Simulation summary

| compound | space group | method | result |
|---|---|---|---|
| CoTe | P6₃/mmc | DFT-LDA | atomic volume 16.8 Å³/atom |
| Li₂ZnSnS₄ | I4̄2m | MACE-MPA-0 (machine-learned potential) | K0 40 GPa |